Relaxed structures from a DFT study of Fe on Ga's site next to a vacancy of Ga in GaN (P63mc)

They can include metastable forms and reference structures, such as a clean host or a free molecule. Learned potentials proposed many of the starting structures, and made any amorphous part.

A periodic cell (FeGa148N150, net moment 2 μB), relaxed in HSE06:
299
Lattice="15.9242 0 0 -7.9621 13.7908 0 0 0 15.534" pbc="T T T"
Fe -0.001 1.853 0.003
Ga 6.368 7.354 -0.001
Ga 9.555 7.354 -0.001
Ga 7.961 10.112 -0.001
Ga -6.369 12.869 0.002
Ga 6.368 12.869 0.002
N -0.001 1.632 1.856
N -1.783 4.709 1.88
N 1.781 4.709 1.88
N -0.001 7.367 1.949
N 3.192 1.831 1.951
N 6.371 1.838 1.952
N 9.551 1.838 1.952
N 12.731 1.831 1.951
N 4.785 4.593 1.952
N 7.961 4.597 1.951
N 11.138 4.593 1.952
N -3.189 7.365 1.952
N 3.187 7.365 1.952
N 6.368 7.353 1.952
N 9.555 7.353 1.952
N -4.779 10.11 1.951
N -1.594 10.116 1.952
N 1.593 10.116 1.952
N 4.777 10.11 1.951
N 7.961 10.111 1.952
N -6.362 12.857 1.953
N -3.184 12.869 1.952
N -0.001 12.871 1.952
N 3.182 12.869 1.952
N 6.361 12.857 1.953
Ga 1.625 0.903 2.607
Ga 4.786 0.913 2.591
Ga 7.961 0.918 2.589
Ga 11.137 0.913 2.591
Ga 14.298 0.903 2.607
Ga 3.206 3.649 2.613
Ga 12.716 3.649 2.613
Ga 6.375 3.675 2.59
Ga 9.548 3.675 2.59
Ga 4.774 6.434 2.588
Ga 7.961 6.435 2.588
Ga 11.148 6.434 2.588
Ga -1.582 6.472 2.613
Ga 1.58 6.472 2.613
Ga -3.187 9.2 2.591
Ga -0.001 9.205 2.59
Ga 3.185 9.2 2.591
Ga 6.369 9.191 2.588
Ga 9.554 9.191 2.588
Ga -4.772 11.944 2.591
Ga 4.77 11.944 2.591
Ga 7.961 11.949 2.589
Ga -1.592 11.953 2.589
Ga 1.59 11.953 2.589
N 1.598 0.913 4.543
N 4.778 0.918 4.543
N 7.961 0.919 4.542
N 11.145 0.918 4.543
N 14.325 0.913 4.543
N 3.193 3.673 4.548
N 6.371 3.677 4.542
N 9.552 3.677 4.542
N 12.73 3.673 4.548
N -1.594 6.446 4.548
N 1.593 6.446 4.548
N 4.777 6.435 4.541
N 7.961 6.435 4.541
N 11.146 6.435 4.541
N -3.186 9.196 4.543
N -0.001 9.196 4.542
N 3.185 9.196 4.543
N 6.369 9.193 4.541
N 9.554 9.193 4.541
N -4.776 11.95 4.543
N 4.775 11.95 4.543
N 7.961 11.95 4.541
N -1.593 11.952 4.542
N 1.591 11.952 4.542
N -0.001 3.677 4.634
Ga -0.001 1.854 5.148
Ga -1.579 4.589 5.148
Ga 1.578 4.589 5.148
Ga 3.184 1.837 5.185
Ga 6.37 1.838 5.179
Ga 9.553 1.838 5.179
Ga 12.738 1.837 5.185
Ga 4.779 4.598 5.18
Ga 7.961 4.597 5.179
Ga 11.144 4.598 5.18
Ga -3.188 7.356 5.181
Ga -0.001 7.357 5.187
Ga 3.187 7.356 5.181
Ga 6.369 7.354 5.177
Ga 9.554 7.354 5.177
Ga -4.778 10.112 5.179
Ga -1.593 10.114 5.179
Ga 1.592 10.114 5.179
Ga 4.777 10.112 5.179
Ga 7.961 10.111 5.177
Ga -6.371 12.868 5.18
Ga -3.185 12.87 5.179
Ga -0.001 12.871 5.179
Ga 3.184 12.87 5.179
Ga 6.369 12.868 5.18
N -0.001 1.828 7.126
N 3.185 1.837 7.134
N 6.369 1.838 7.131
N 9.553 1.838 7.131
N 12.737 1.837 7.134
N -1.603 4.602 7.126
N 1.601 4.602 7.126
N 4.78 4.598 7.132
N 7.961 4.597 7.131
N 11.143 4.598 7.132
N -3.188 7.358 7.132
N -0.001 7.358 7.135
N 3.187 7.358 7.132
N 6.37 7.355 7.13
N 9.553 7.355 7.13
N -4.779 10.113 7.132
N -1.593 10.114 7.131
N 1.592 10.114 7.131
N 4.777 10.113 7.132
N 7.961 10.112 7.13
N -6.37 12.868 7.131
N -3.185 12.871 7.132
N -0.001 12.871 7.131
N 3.184 12.871 7.132
N 6.368 12.868 7.131
Ga -0.001 3.678 7.735
Ga 1.588 0.919 7.762
Ga 4.777 0.919 7.767
Ga 7.961 0.919 7.767
Ga 11.146 0.919 7.767
Ga 14.334 0.919 7.762
Ga 3.183 3.68 7.761
Ga 6.37 3.677 7.767
Ga 9.553 3.677 7.767
Ga 12.74 3.68 7.761
Ga -1.595 6.434 7.762
Ga 1.594 6.434 7.762
Ga 4.778 6.436 7.766
Ga 7.961 6.436 7.766
Ga 11.145 6.436 7.766
Ga -3.186 9.195 7.767
Ga -0.001 9.195 7.767
Ga 3.184 9.195 7.767
Ga 6.369 9.193 7.766
Ga 9.553 9.193 7.766
Ga -4.778 11.952 7.767
Ga -1.593 11.952 7.767
Ga 1.592 11.952 7.767
Ga 4.776 11.952 7.767
Ga 7.961 11.951 7.766
N 1.593 0.918 9.718
N 4.778 0.919 9.719
N 7.961 0.919 9.72
N 11.145 0.919 9.719
N 14.33 0.918 9.718
N -0.001 3.678 9.704
N 3.187 3.677 9.717
N 6.37 3.677 9.719
N 9.553 3.677 9.719
N 12.736 3.677 9.717
N -1.594 6.439 9.717
N 1.593 6.439 9.717
N 4.778 6.436 9.718
N 7.961 6.436 9.72
N 11.145 6.436 9.718
N -3.186 9.196 9.72
N -0.001 9.197 9.719
N 3.185 9.196 9.72
N 6.369 9.194 9.72
N 9.553 9.194 9.72
N -4.778 11.952 9.72
N -1.593 11.953 9.72
N 1.592 11.953 9.72
N 4.776 11.952 9.72
N 7.961 11.951 9.72
Ga -0.001 1.841 10.342
Ga 3.185 1.838 10.349
Ga 12.738 1.838 10.349
Ga -1.592 4.597 10.341
Ga 1.591 4.597 10.341
Ga -0.001 7.357 10.347
Ga 6.369 1.839 10.355
Ga 9.554 1.839 10.355
Ga 4.777 4.598 10.351
Ga 7.961 4.597 10.355
Ga 11.145 4.597 10.351
Ga -3.187 7.356 10.351
Ga 3.185 7.356 10.351
Ga 6.369 7.355 10.355
Ga 9.554 7.355 10.355
Ga -4.778 10.114 10.355
Ga -1.593 10.114 10.355
Ga 1.592 10.114 10.355
Ga 4.777 10.114 10.355
Ga 7.961 10.113 10.356
Ga -6.371 12.872 10.354
Ga -3.186 12.871 10.355
Ga -0.001 12.872 10.355
Ga 3.184 12.871 10.355
Ga 6.369 12.872 10.354
N -0.001 1.84 12.3
N 3.185 1.838 12.303
N 6.369 1.839 12.308
N 9.554 1.839 12.308
N 12.738 1.838 12.303
N -1.596 4.599 12.298
N 1.594 4.599 12.298
N 4.779 4.598 12.305
N 7.961 4.597 12.308
N 11.144 4.598 12.305
N -3.188 7.357 12.305
N -0.001 7.359 12.3
N 3.187 7.357 12.305
N 6.369 7.355 12.309
N 9.554 7.355 12.309
N -4.779 10.114 12.309
N -1.594 10.114 12.308
N 1.592 10.114 12.308
N 4.777 10.114 12.309
N 7.961 10.114 12.309
N -6.371 12.871 12.308
N -3.186 12.872 12.309
N -0.001 12.872 12.308
N 3.184 12.872 12.309
N 6.37 12.871 12.308
Ga 1.592 0.92 12.936
Ga 4.777 0.919 12.943
Ga 7.961 0.92 12.943
Ga 11.146 0.919 12.943
Ga 14.331 0.92 12.936
Ga -0.001 3.682 12.918
Ga 3.187 3.677 12.931
Ga 6.369 3.678 12.943
Ga 9.553 3.678 12.943
Ga 12.735 3.677 12.931
Ga -1.593 6.44 12.931
Ga 1.592 6.44 12.931
Ga 4.776 6.436 12.943
Ga 7.961 6.436 12.944
Ga 11.146 6.436 12.943
Ga -3.186 9.195 12.942
Ga -0.001 9.195 12.942
Ga 3.185 9.195 12.942
Ga 6.369 9.194 12.944
Ga 9.554 9.194 12.944
Ga -4.778 11.953 12.944
Ga -1.593 11.953 12.943
Ga 1.592 11.953 12.943
Ga 4.777 11.953 12.944
Ga 7.961 11.952 12.945
N 1.601 0.917 14.892
N 4.78 0.919 14.897
N 7.961 0.919 14.897
N 11.143 0.919 14.897
N 14.322 0.917 14.892
N -0.001 3.691 14.879
N 3.187 3.674 14.884
N 6.369 3.677 14.896
N 9.554 3.677 14.896
N 12.736 3.674 14.884
N -1.592 6.443 14.883
N 1.591 6.443 14.883
N 4.775 6.435 14.898
N 7.961 6.436 14.897
N 11.148 6.435 14.898
N -3.185 9.194 14.896
N -0.001 9.196 14.896
N 3.184 9.194 14.896
N 6.369 9.193 14.898
N 9.554 9.193 14.898
N -4.777 11.95 14.897
N -1.593 11.953 14.897
N 1.591 11.953 14.897
N 4.776 11.95 14.897
N 7.961 11.952 14.899
Ga 3.189 1.841 15.531
Ga 6.371 1.839 15.532
Ga 9.552 1.839 15.532
Ga 12.734 1.841 15.531
Ga -1.59 4.598 15.496
Ga 1.588 4.598 15.496
Ga 4.775 4.595 15.532
Ga 7.961 4.597 15.531
Ga 11.148 4.595 15.532
Ga -3.184 7.355 15.532
Ga -0.001 7.357 15.526
Ga 3.182 7.355 15.532
Ga -4.778 10.112 15.532
Ga -1.593 10.114 15.532
Ga 1.592 10.114 15.532
Ga 4.776 10.112 15.532
Ga -3.185 12.871 15.532
Ga -0.001 12.871 15.532
Ga 3.184 12.871 15.532

A periodic cell (FeGa148N150, charge -1, net moment 3 μB), relaxed in HSE06:
299
Lattice="15.9242 0 0 -7.9621 13.7908 0 0 0 15.534" pbc="T T T"
Ga 6.37 1.84 0.001
Ga 9.554 1.842 0
Ga 12.735 1.85 -0.001
Ga -1.607 4.607 0.04
Ga 4.771 4.595 0
Ga 7.964 4.596 0.001
Ga 11.157 4.593 0.009
Ga -3.176 7.349 0.009
Ga 3.177 7.354 0.001
Ga 6.368 7.353 0.002
Ga 9.559 7.351 0.002
Ga -4.776 10.11 0.002
Ga -1.595 10.112 0
Ga 1.589 10.113 0.001
Ga 4.775 10.112 0.001
Ga 7.962 10.113 0.002
Ga -6.371 12.873 0.003
Ga -3.186 12.871 0.001
Ga -0.001 12.872 0
Ga 3.184 12.874 0.002
Ga 6.367 12.875 0.004
N 0.004 1.601 1.841
N 12.729 1.837 1.948
N -1.698 4.662 1.893
N 1.807 4.72 1.862
N -0.006 7.367 1.946
N 3.191 1.831 1.953
N 6.37 1.838 1.954
N 9.548 1.837 1.953
N 4.783 4.593 1.954
N 7.955 4.597 1.953
N 11.122 4.59 1.954
N -3.194 7.381 1.954
N 3.184 7.364 1.954
N 6.366 7.354 1.955
N 9.552 7.355 1.953
N -4.781 10.116 1.953
N -1.595 10.12 1.952
N 1.589 10.116 1.954
N 4.776 10.111 1.953
N 7.96 10.112 1.955
N -6.362 12.858 1.955
N -3.184 12.87 1.954
N -0.002 12.872 1.953
N 3.181 12.872 1.955
N 6.36 12.86 1.955
Ga 1.626 0.902 2.618
Ga 4.785 0.914 2.594
Ga 7.963 0.919 2.59
Ga 11.145 0.927 2.589
Ga 14.291 0.916 2.608
Ga 3.207 3.647 2.622
Ga 6.374 3.677 2.593
Ga 9.554 3.679 2.59
Ga 12.787 3.7 2.576
Ga -1.591 6.388 2.576
Ga 4.771 6.434 2.59
Ga 7.963 6.435 2.588
Ga 11.159 6.428 2.578
Ga 1.565 6.472 2.614
Ga -3.187 9.193 2.59
Ga -0.009 9.193 2.588
Ga 3.182 9.198 2.591
Ga 6.368 9.192 2.589
Ga 9.555 9.19 2.588
Ga -4.773 11.944 2.593
Ga 4.77 11.948 2.591
Ga -1.592 11.951 2.59
Ga 1.59 11.953 2.59
Ga 7.959 11.953 2.59
N 4.779 0.917 4.546
N 7.962 0.918 4.544
N 11.146 0.918 4.543
N 14.33 0.913 4.545
N 6.373 3.677 4.545
N 9.552 3.676 4.544
N 12.737 3.675 4.538
N -1.592 6.44 4.538
N 1.595 6.441 4.549
N 4.778 6.435 4.543
N 7.962 6.435 4.542
N 11.146 6.435 4.537
N -3.185 9.196 4.545
N 0 9.195 4.543
N 3.185 9.195 4.544
N 6.369 9.193 4.543
N 9.554 9.193 4.542
N -4.775 11.948 4.546
N 4.776 11.949 4.544
N 7.962 11.949 4.544
N -1.592 11.952 4.544
N 1.592 11.952 4.543
N 1.602 0.908 4.55
N 3.198 3.672 4.554
N 0.022 3.663 4.659
Ga -1.545 4.57 5.122
Ga 3.183 1.838 5.189
Ga 6.371 1.839 5.18
Ga 9.557 1.84 5.177
Ga 0.004 1.875 5.16
Ga 12.745 1.85 5.173
Ga 1.562 4.575 5.16
Ga 4.778 4.597 5.183
Ga 7.966 4.596 5.178
Ga 11.16 4.593 5.167
Ga -3.176 7.345 5.167
Ga -0.009 7.346 5.175
Ga 3.181 7.352 5.18
Ga 6.37 7.354 5.177
Ga 9.56 7.351 5.173
Ga -4.775 10.109 5.179
Ga -1.593 10.11 5.177
Ga 1.59 10.111 5.177
Ga 4.777 10.113 5.179
Ga 7.963 10.111 5.178
Ga -6.37 12.868 5.183
Ga -3.185 12.869 5.18
Ga 0 12.871 5.178
Ga 3.185 12.874 5.177
Ga 6.371 12.874 5.179
N 0.002 1.812 7.146
N 3.188 1.836 7.14
N 6.371 1.838 7.133
N 9.554 1.837 7.131
N 12.739 1.836 7.13
N -1.604 4.604 7.128
N 1.616 4.608 7.146
N 4.785 4.597 7.135
N 7.963 4.597 7.132
N 11.143 4.597 7.126
N -3.187 7.358 7.126
N 0.002 7.357 7.131
N 3.19 7.36 7.133
N 6.371 7.355 7.131
N 9.554 7.355 7.129
N -4.778 10.112 7.133
N -1.592 10.114 7.131
N 1.593 10.114 7.131
N 4.778 10.113 7.133
N 7.962 10.111 7.132
N -6.367 12.864 7.135
N -3.184 12.87 7.134
N 0 12.871 7.132
N 3.184 12.87 7.131
N 6.368 12.865 7.132
Ga 0.001 3.677 7.713
Ga 1.589 0.916 7.769
Ga 4.778 0.919 7.769
Ga 7.964 0.919 7.767
Ga 11.15 0.921 7.763
Ga 14.335 0.918 7.764
Ga 3.185 3.681 7.768
Ga 6.373 3.677 7.768
Ga 9.558 3.678 7.762
Ga 12.746 3.683 7.753
Ga -1.594 6.427 7.753
Ga 1.595 6.434 7.763
Ga 4.778 6.436 7.766
Ga 7.964 6.435 7.765
Ga 11.15 6.434 7.758
Ga -3.184 9.19 7.763
Ga 0 9.191 7.763
Ga 3.185 9.194 7.766
Ga 6.37 9.193 7.767
Ga 9.555 9.191 7.766
Ga -4.776 11.949 7.768
Ga -1.592 11.95 7.767
Ga 1.593 11.952 7.766
Ga 4.777 11.951 7.766
Ga 7.962 11.951 7.767
N 1.597 0.915 9.724
N 4.781 0.917 9.722
N 7.962 0.919 9.721
N 11.144 0.918 9.717
N 14.328 0.915 9.72
N 0.001 3.677 9.697
N 3.191 3.675 9.724
N 6.372 3.677 9.722
N 9.553 3.677 9.717
N 12.735 3.675 9.712
N -1.593 6.44 9.712
N 1.594 6.442 9.72
N 4.779 6.437 9.72
N 7.962 6.436 9.72
N 11.145 6.436 9.714
N -3.185 9.195 9.717
N 0 9.198 9.717
N 3.185 9.196 9.72
N 6.37 9.194 9.721
N 9.554 9.193 9.72
N -4.776 11.951 9.722
N -1.592 11.952 9.721
N 1.592 11.952 9.72
N 4.776 11.951 9.721
N 7.962 11.95 9.721
Ga -0.001 1.844 10.337
Ga 12.738 1.84 10.348
Ga -1.59 4.596 10.332
Ga 1.588 4.595 10.337
Ga 11.149 4.597 10.349
Ga -3.185 7.354 10.349
Ga -0.002 7.356 10.346
Ga 3.186 1.837 10.352
Ga 6.371 1.839 10.357
Ga 9.556 1.84 10.354
Ga 4.779 4.597 10.355
Ga 7.964 4.597 10.356
Ga 3.185 7.356 10.353
Ga 6.37 7.355 10.357
Ga 9.557 7.353 10.355
Ga -4.776 10.111 10.356
Ga -1.593 10.112 10.354
Ga 1.592 10.113 10.355
Ga 4.777 10.114 10.357
Ga 7.963 10.113 10.357
Ga -6.37 12.87 10.356
Ga -3.185 12.87 10.357
Ga 0 12.871 10.356
Ga 3.185 12.872 10.355
Ga 6.369 12.872 10.355
N -0.001 1.84 12.296
N 3.186 1.837 12.305
N 6.369 1.839 12.31
N 9.554 1.839 12.307
N 12.736 1.837 12.299
N -1.597 4.6 12.286
N 1.593 4.599 12.295
N 4.78 4.599 12.307
N 7.962 4.597 12.309
N 11.144 4.599 12.3
N -3.189 7.357 12.3
N -0.001 7.36 12.296
N 3.188 7.358 12.305
N 6.37 7.355 12.31
N 9.554 7.355 12.309
N -4.778 10.114 12.309
N -1.594 10.114 12.307
N 1.592 10.114 12.308
N 4.777 10.114 12.31
N 7.962 10.113 12.311
N -6.371 12.87 12.31
N -3.186 12.871 12.311
N -0.001 12.872 12.31
N 3.184 12.872 12.309
N 6.37 12.869 12.309
Ga 1.589 0.923 12.935
Ga 4.776 0.92 12.946
Ga 7.963 0.921 12.945
Ga 11.148 0.922 12.945
Ga 14.329 0.923 12.934
Ga -0.008 3.684 12.922
Ga 3.184 3.678 12.931
Ga 6.37 3.679 12.946
Ga 9.558 3.679 12.946
Ga 12.739 3.679 12.936
Ga -1.594 6.436 12.935
Ga 1.589 6.44 12.929
Ga 4.776 6.436 12.946
Ga 7.963 6.436 12.946
Ga 11.15 6.434 12.946
Ga -3.185 9.19 12.945
Ga -0.002 9.193 12.944
Ga 3.184 9.194 12.945
Ga 6.369 9.194 12.947
Ga 9.555 9.192 12.946
Ga -4.778 11.952 12.947
Ga -1.593 11.951 12.945
Ga 1.592 11.952 12.946
Ga 4.777 11.954 12.946
Ga 7.961 11.953 12.948
N 1.601 0.918 14.889
N 4.778 0.92 14.9
N 7.961 0.92 14.898
N 11.142 0.918 14.896
N 14.32 0.916 14.885
N -0.008 3.691 14.869
N 3.186 3.675 14.882
N 6.368 3.678 14.898
N 9.553 3.678 14.896
N 12.732 3.671 14.871
N -1.591 6.448 14.871
N 1.59 6.445 14.877
N 4.774 6.435 14.9
N 7.961 6.436 14.899
N 11.149 6.434 14.897
N -3.186 9.195 14.895
N -0.001 9.198 14.895
N 3.183 9.195 14.898
N 6.369 9.193 14.9
N 9.553 9.193 14.899
N -4.778 11.951 14.899
N -1.594 11.953 14.898
N 1.592 11.953 14.898
N 4.775 11.95 14.899
N 7.961 11.953 14.901
Ga 3.185 1.843 15.531
Fe -0.005 1.865 15.53
Ga 1.574 4.596 15.484
Ga -0.008 7.352 15.529

A periodic cell (FeGa148N150, charge +1, net moment 3 μB), relaxed in DD-r2SCAN (18.4% exact exchange):
299
Lattice="15.8551 0 0 -7.9275 13.7309 0 0 0 15.4707" pbc="T T T"
N -0.002 1.606 1.857
N 3.178 1.821 1.944
N 6.343 1.83 1.943
N 9.51 1.83 1.943
N 12.676 1.82 1.945
N 4.763 4.575 1.942
N 7.927 4.578 1.941
N 11.092 4.574 1.943
N -1.782 4.691 1.867
N 1.79 4.698 1.862
N -3.175 7.328 1.942
N 0 7.335 1.941
N 3.176 7.331 1.941
N 6.342 7.32 1.943
N 9.514 7.32 1.943
N -4.758 10.064 1.941
N -1.587 10.071 1.942
N 1.586 10.071 1.942
N 4.757 10.064 1.941
N 7.927 10.064 1.943
N -6.335 12.797 1.943
N -3.17 12.812 1.943
N -0.001 12.815 1.942
N 3.169 12.811 1.943
N 6.333 12.795 1.943
Ga 1.632 0.881 2.597
Ga 4.771 0.905 2.58
Ga 7.927 0.912 2.578
Ga 11.083 0.904 2.58
Ga 14.22 0.878 2.596
Ga 3.213 3.625 2.601
Ga 12.641 3.624 2.602
Ga 6.352 3.658 2.578
Ga 9.503 3.658 2.578
Ga 4.759 6.408 2.577
Ga 7.927 6.407 2.577
Ga 11.096 6.407 2.578
Ga -1.578 6.464 2.602
Ga 1.58 6.466 2.6
Ga -3.173 9.162 2.578
Ga 0 9.172 2.579
Ga 3.173 9.163 2.578
Ga 6.342 9.15 2.577
Ga 9.512 9.15 2.577
Ga -4.747 11.887 2.578
Ga -1.584 11.901 2.577
Ga 1.582 11.901 2.577
Ga 4.746 11.887 2.578
Ga 7.927 11.89 2.578
N 1.592 0.909 4.526
N 4.756 0.914 4.523
N 7.927 0.914 4.522
N 11.097 0.914 4.523
N 14.261 0.908 4.525
N 3.179 3.655 4.528
N 6.344 3.659 4.521
N 9.51 3.659 4.521
N 12.674 3.655 4.529
N -1.586 6.418 4.529
N 1.585 6.419 4.528
N 4.755 6.406 4.522
N 7.927 6.406 4.521
N 11.099 6.406 4.522
N -3.171 9.156 4.521
N -0.001 9.154 4.523
N 3.17 9.157 4.521
N 6.341 9.153 4.521
N 9.513 9.153 4.521
N -4.754 11.897 4.522
N -1.585 11.9 4.521
N 1.584 11.9 4.521
N 4.752 11.897 4.522
N 7.927 11.898 4.522
N -0.003 3.662 4.77
Ga -0.002 1.77 5.168
Ga 3.178 1.825 5.172
Ga 6.344 1.829 5.159
Ga 9.509 1.829 5.159
Ga 12.676 1.824 5.172
Ga -1.639 4.607 5.172
Ga 1.636 4.607 5.168
Ga 4.77 4.58 5.162
Ga 7.927 4.577 5.158
Ga 11.083 4.579 5.162
Ga -3.183 7.334 5.162
Ga -0.001 7.333 5.174
Ga 3.181 7.334 5.162
Ga 6.344 7.323 5.156
Ga 9.51 7.323 5.157
Ga -4.758 10.067 5.159
Ga -1.587 10.072 5.159
Ga 1.585 10.072 5.159
Ga 4.757 10.067 5.159
Ga 7.927 10.064 5.157
Ga -6.339 12.799 5.162
Ga -3.169 12.813 5.159
Ga -0.001 12.815 5.158
Ga 3.167 12.812 5.159
Ga 6.337 12.798 5.162
N -0.001 1.823 7.108
N 3.171 1.829 7.108
N 6.341 1.83 7.101
N 9.512 1.83 7.101
N 12.683 1.829 7.108
N -1.594 4.581 7.111
N 1.591 4.581 7.108
N 4.757 4.577 7.102
N 7.927 4.577 7.1
N 11.096 4.577 7.102
N -3.173 7.325 7.102
N -0.001 7.325 7.109
N 3.172 7.325 7.102
N 6.342 7.323 7.099
N 9.512 7.323 7.1
N -4.758 10.069 7.101
N -1.587 10.07 7.101
N 1.585 10.07 7.101
N 4.757 10.069 7.101
N 7.927 10.069 7.1
N -6.342 12.814 7.102
N -3.172 12.815 7.102
N -0.001 12.815 7.101
N 3.17 12.815 7.102
N 6.341 12.813 7.102
Ga 1.59 0.909 7.743
Ga 4.76 0.912 7.739
Ga 7.927 0.914 7.736
Ga 11.093 0.912 7.739
Ga 14.263 0.909 7.743
Ga -0.001 3.662 7.734
Ga 3.178 3.659 7.742
Ga 6.344 3.66 7.737
Ga 9.509 3.66 7.737
Ga 12.675 3.659 7.743
Ga -1.589 6.416 7.743
Ga 1.587 6.416 7.742
Ga 4.759 6.409 7.736
Ga 7.927 6.408 7.735
Ga 11.095 6.409 7.737
Ga -3.173 9.157 7.737
Ga -0.001 9.16 7.738
Ga 3.171 9.157 7.737
Ga 6.342 9.153 7.736
Ga 9.512 9.153 7.736
Ga -4.755 11.898 7.738
Ga -1.586 11.901 7.737
Ga 1.584 11.901 7.736
Ga 4.754 11.898 7.738
Ga 7.927 11.897 7.738
N 1.585 0.914 9.683
N 4.757 0.915 9.68
N 7.927 0.915 9.68
N 11.097 0.915 9.681
N 14.268 0.914 9.683
N -0.001 3.662 9.678
N 3.172 3.661 9.682
N 6.342 3.661 9.679
N 9.511 3.661 9.68
N 12.681 3.661 9.683
N -1.587 6.41 9.683
N 1.586 6.41 9.682
N 4.757 6.408 9.678
N 7.927 6.408 9.679
N 11.097 6.408 9.679
N -3.172 9.156 9.68
N -0.001 9.157 9.68
N 3.171 9.156 9.679
N 6.342 9.154 9.679
N 9.512 9.154 9.679
N -4.757 11.901 9.681
N -1.586 11.901 9.68
N 1.585 11.901 9.68
N 4.756 11.901 9.681
N 7.927 11.9 9.681
Ga -0.001 1.83 10.31
Ga 3.173 1.829 10.312
Ga 6.343 1.831 10.314
Ga 9.511 1.831 10.314
Ga 12.68 1.829 10.313
Ga -1.589 4.579 10.309
Ga 1.587 4.579 10.308
Ga 4.76 4.579 10.312
Ga 7.927 4.578 10.313
Ga 11.094 4.579 10.312
Ga -3.176 7.326 10.312
Ga -0.001 7.328 10.31
Ga 3.175 7.326 10.311
Ga 6.343 7.324 10.313
Ga 9.511 7.324 10.313
Ga -4.758 10.07 10.314
Ga -1.587 10.071 10.314
Ga 1.585 10.071 10.313
Ga 4.757 10.069 10.313
Ga 7.927 10.068 10.314
Ga -6.343 12.813 10.315
Ga -3.171 12.815 10.314
Ga -0.001 12.816 10.313
Ga 3.17 12.815 10.314
Ga 6.341 12.812 10.315
N -0.001 1.832 12.258
N 3.172 1.829 12.256
N 6.341 1.831 12.258
N 9.512 1.831 12.258
N 12.682 1.829 12.256
N -1.589 4.58 12.256
N 1.589 4.58 12.255
N 4.76 4.579 12.255
N 7.927 4.578 12.257
N 11.095 4.579 12.256
N -3.175 7.326 12.256
N -0.001 7.328 12.252
N 3.174 7.326 12.255
N 6.342 7.324 12.257
N 9.512 7.324 12.258
N -4.758 10.07 12.258
N -1.587 10.071 12.258
N 1.585 10.071 12.257
N 4.757 10.07 12.257
N 7.927 10.07 12.258
N -6.343 12.816 12.26
N -3.172 12.816 12.258
N -0.001 12.816 12.258
N 3.171 12.816 12.258
N 6.342 12.815 12.26
Ga 1.587 0.914 12.884
Ga 4.759 0.914 12.89
Ga 7.927 0.915 12.89
Ga 11.095 0.914 12.89
Ga 14.266 0.914 12.884
Ga 0 3.666 12.864
Ga 3.178 3.66 12.877
Ga 6.344 3.661 12.889
Ga 9.51 3.661 12.889
Ga 12.676 3.66 12.878
Ga -1.588 6.417 12.877
Ga 1.587 6.418 12.876
Ga 4.758 6.409 12.889
Ga 7.927 6.408 12.89
Ga 11.096 6.409 12.89
Ga -3.173 9.157 12.889
Ga -0.001 9.159 12.889
Ga 3.172 9.157 12.888
Ga 6.342 9.154 12.89
Ga 9.512 9.154 12.89
Ga -4.756 11.9 12.89
Ga -1.586 11.901 12.89
Ga 1.584 11.901 12.89
Ga 4.755 11.9 12.89
Ga 7.927 11.898 12.891
N 1.594 0.913 14.835
N 4.759 0.915 14.836
N 7.927 0.915 14.835
N 11.095 0.915 14.837
N 14.259 0.913 14.835
N 0 3.682 14.823
N 3.176 3.657 14.823
N 6.342 3.661 14.835
N 9.512 3.661 14.835
N 12.679 3.657 14.825
N -1.586 6.419 14.823
N 1.585 6.421 14.821
N 4.755 6.407 14.836
N 7.927 6.407 14.835
N 11.099 6.407 14.837
N -3.171 9.155 14.835
N -0.001 9.157 14.835
N 3.17 9.156 14.834
N 6.342 9.153 14.835
N 9.513 9.153 14.836
N -4.756 11.898 14.836
N -1.586 11.901 14.835
N 1.584 11.901 14.835
N 4.754 11.898 14.836
N 7.927 11.9 14.838
Ga -1.59 4.583 15.41
Ga 1.591 4.585 15.408
Fe -0.001 1.847 15.466
Ga 3.179 1.831 15.465
Ga 6.345 1.831 15.467
Ga 9.509 1.83 15.467
Ga 12.675 1.83 15.465
Ga 4.76 4.577 15.463
Ga 7.927 4.578 15.465
Ga 11.095 4.577 15.464
Ga -3.174 7.327 15.464
Ga 0 7.329 15.459
Ga 3.173 7.328 15.463
Ga 6.343 7.323 15.467
Ga 9.512 7.323 15.468
Ga -4.758 10.067 15.466
Ga -1.587 10.072 15.466
Ga 1.586 10.072 15.466
Ga 4.757 10.067 15.466
Ga 7.927 10.066 15.468
Ga -6.341 12.808 15.468
Ga -3.17 12.814 15.467
Ga -0.001 12.815 15.467
Ga 3.169 12.814 15.467
Ga 6.339 12.808 15.468
